Task: estimate the r²SCAN+rVV10+SOC result for the CdPb4S5(110) surface (space group I4) (19.4-Å-thick slab).
Answer: E_vac − E_CBM 3.65 eV

Task: estimate the N12-SX result for a (100)-oriented surface of magnesium selenate (MgSeO4) (space group I-4) (10.8-Å-thick slab).
Answer: E_vac − E_CBM 4.31 eV

Q: What does PBEsol give for the SnSrS2(010) surface (space group Cm) (8.8-Å-thick slab)?
A: The E_vac − E_CBM is 2.99 eV.

Task: estimate the SCAN+rVV10 result for the MgCs2Br4(100) surface (space group I4/mmm) (8.0-Å-thick slab).
Answer: E_vac − E_CBM 1.74 eV

Task: estimate the HSE12 result for the RuVBaO6(11-20) surface (space group P312) (7.7-Å-thick slab) (remark: not the ground state).
Answer: E_vac − E_CBM 4.09 eV

Q: What does BEEF-vdW give for the (001) surface of K2TlVSe4 (space group I-42m) (11.4 Å film)?
A: The E_vac − E_CBM is 4.58 eV.

Q: What does HISS give for the (110) surface of NaCuC2 (space group P4/mmm) (13.1 Å film)?
A: The E_vac − E_CBM is 3.61 eV.

Task: estimate the PBEsol result for the zinc-blende cadmium(II) selenide(110) surface (space group F-43m) (8.6-Å-thick slab).
Answer: E_vac − E_CBM 4.35 eV
Measurements on CdSe (wurtzite, P63mc) find an electron affinity of 4.95 eV (300 K).

Task: estimate the PBEsol result for the AcCsSSe(11-20) surface (space group R3m) (6.7-Å-thick slab).
Answer: E_vac − E_CBM 1.94 eV

Q: What does r²SCAN+SOC give for the AlInTe2(11-20) surface (space group R3m) (10.1-Å-thick slab)?
A: The E_vac − E_CBM is 4.35 eV.

Q: What does r2SCAN give for the BiAuBaSe3(010) surface (space group P21/m) (6.4-Å-thick slab) (remark: doubtful: the cells may differ in a second way, such as a distortion that only some of them made, so their differences needn't come from the stated change)?
A: The E_vac − E_CBM is 3.42 eV.

Task: estimate the PBEsol+D3(BJ) result for a (100)-oriented surface of strontium dioxide (SrO2) (space group Immm) (18.9-Å-thick slab).
Answer: E_vac − E_CBM 1.47 eV

Task: estimate the r²SCAN+rVV10 result for N substituting for O in a sheet of Pb2CdO2I2 (1 in 10).
Answer: E_vac − E_CBM 5.08 eV

Task: estimate the r2SCAN result for the (010) surface of InGa4AlSb6 (space group Cm) (19.6 Å film).
Answer: E_vac − E_CBM 3.83 eV

Q: What does r²SCAN+rVV10 give for the NiIrSr2O6(100) surface (space group I4/m) (10.9-Å-thick slab)?
A: The E_vac − E_CBM is 4.92 eV.

Q: What does HSE06@PBE give for the (11-20) surface of Tl3AsSe3 (space group R3m) (4.9 Å film)?
A: The E_vac − E_CBM is 2.50 eV.

Q: What does HSE06 give for the Ag3LiCl4(100) surface (space group I-42m) (11.6-Å-thick slab)?
A: The E_vac − E_CBM is 4.73 eV.

Q: What does PBEsol+D3 give for the SrLiAs(010) surface (space group Pnma) (9.0-Å-thick slab)?
A: The E_vac − E_CBM is 1.55 eV.

Task: estimate the r2SCAN result for the CdPb2STe2(11-20) surface (space group P-3m1) (8.7-Å-thick slab).
Answer: E_vac − E_CBM 3.76 eV

Task: estimate the LDA+SOC result for the ScNaCs2H6(110) surface (space group Fm-3m) (6.3-Å-thick slab).
Answer: E_vac − E_CBM 1.97 eV

Task: estimate the r2SCAN result for the Cs2GeI4(100) surface (space group I4/mmm) (8.7-Å-thick slab).
Answer: E_vac − E_CBM 3.71 eV

Q: What does PBEsol give for a sheet of PtHf2Se3Te3 (remark: doubtful)?
A: The E_vac − E_CBM is 4.39 eV.

Q: What does optB86b-vdW give for a sheet of GeAsSe (space group C2/m) (5-layer-thick film)?
A: The E_vac − E_CBM is 4.49 eV.

Q: What does r²SCAN+D3(BJ) give for a sheet of USbAsO6 (space group Cm) (2-layer-thick film) (remark: doubtful)?
A: The E_vac − E_CBM is 4.31 eV.